First-principles data

As measured, Mn2GdO5 (Pbam) has a Néel temperature of 40 K (single crystal, approximate, onset of incommensurate magnetic order, x-ray magnetic scattering). According to r2SCAN fit to orders, Monte Carlo, orthorhombic Mn2GdO5 (transition: Néel) has an antiferromagnetic ordering temperature T_N by total-energy mapping of 39 K.